| Formula | Space group | Case | Method | Remark | E_form [eV] |
|---|---|---|---|---|---|
| IrRhSrGe2 | I-4m2 | neutral germanium on the rhodium site, vs. pure elements, 25 atoms/cell | r2SCAN | - | 2.8 |
| WMn3O6 | R3 | neutral manganese vacancy (site 2 of 3), vs. pure elements, 40 atoms/cell | HSE06 | doubtful | 3.4 |
| Pd4Pt2B | Fddd | neutral palladium vacancy, vs. pure elements, 28 atoms/cell | HSE06 | doubtful: it includes the strain energy of another functional's geometry | 1.4 |
| SnCdCu2S3Se | Cm | neutral copper vacancy, vs. pure elements, 32 atoms/cell | HSE06 | doubtful: it includes the strain energy of another functional's geometry | 1.5 |
| La2Ru3CoGa4 | P-4m2 | neutral Ru vacancy (site 1 of 3), 30-atom cell, from the pure elements | PET-OMat-S (machine-learned potential) | - | 0.2 |
| TaVMn2Ir2Al2 | P-4m2 | neutral V-on-Mn antisite, 32-atom cell, from the pure elements | r2SCAN | - | 0.1 |
| Co8HfMg3 | P3m1 | neutral magnesium on the cobalt site (site 3 of 4), vs. pure elements, 36 atoms/cell | SevenNet-0 (machine-learned potential) | - | 0.7 |
| Cu7Ag2 | C2/m | neutral nitrogen interstitial, Ag-rich limit, 27-atom supercell | HSE06 | doubtful: it includes the strain energy of another functional's geometry | 2.2 |
| Pt2Co7Fe5 | C2/m | neutral cobalt on the iron site (next to 8 Co), vs. pure elements, 28 atoms/cell | r2SCAN | - | 0.5 |
| WTaS3Te | P1 | neutral tungsten on the sulfur site (site 5 of 6), vs. pure elements, 24 atoms/cell | rVV10 | - | 4.2 |
| In3GaAl2Sb6 | P2 | neutral In vacancy (site 1 of 2), 24-atom cell, from the pure elements | TM | doubtful: it includes the strain energy of another functional's geometry | 2.3 |
| MgScPdNi | F-43m | neutral Sc-on-Mg antisite, 32-atom cell, from the pure elements | AM05 | doubtful: it includes the strain energy of another functional's geometry | -0.5 |
| AlMn5Ta4 | P4/mmm | neutral tantalum vacancy (8-fold site), vs. pure elements, 40 atoms/cell | SevenNet-l3i5 (machine-learned potential) | - | 3.2 |
| Mn5FeGe3 | P63/mcm | neutral Fe vacancy, 36-atom cell, from the pure elements | optB86b-vdW | doubtful: it includes the strain energy of another functional's geometry | 0.8 |
| Zr4C3Si | P63/mmc | neutral carbon interstitial, vs. pure elements, 64 atoms/cell | PBEsol | doubtful | 0.9 |
| Mo2Ta2C3 | P-1 | neutral tantalum on the molybdenum site, vs. pure elements, 28 atoms/cell | PBEsol | - | -0.9 |
| MgRh2Ga4 | P42/mnm | neutral Rh vacancy, 28-atom cell, from the pure elements | PBEsol | - | 2.1 |
| ZnAgAu2 | P4/mmm | neutral nitrogen interstitial, vs. pure elements, 32 atoms/cell | SG4 | doubtful: it includes the strain energy of another functional's geometry | 2.7 |
| Hg3Se2Te | Pmm2 | neutral selenium vacancy (site 1 of 3), vs. pure elements, 24 atoms/cell | MACE-MPA-0 (machine-learned potential) | - | 1.6 |
| Nb4MoS10 | R3m | neutral Nb vacancy (site 3 of 4), 45-atom cell, from the pure elements | r²SCAN+D3(BJ)-ATM | - | 5.7 |
| ordered Hf0.8Zr0.2Se1.2Te0.8 | P3m1 | neutral oxygen interstitial, vs. pure elements, 45 atoms/cell | SevenNet-0 (machine-learned potential) | doubtful: it includes the strain energy of another functional's geometry | -2.9 |
| Cu6ZnGa | P-6m2 | neutral H interstitial, 24-atom cell, from the pure elements | mBEEF | doubtful: it includes the strain energy of another functional's geometry | 1.0 |
| Zn2Rh3MgO8 | R-3m | neutral magnesium on the rhodium site, vs. pure elements, 28 atoms/cell | optB88-vdW | doubtful: it includes the strain energy of another functional's geometry | -3.7 |
| Au2Cu4Sn5Bi | P3m1 | neutral Au vacancy (site 1 of 2), 36-atom cell, from the pure elements | HSE06 | doubtful: it includes the strain energy of another functional's geometry | 1.0 |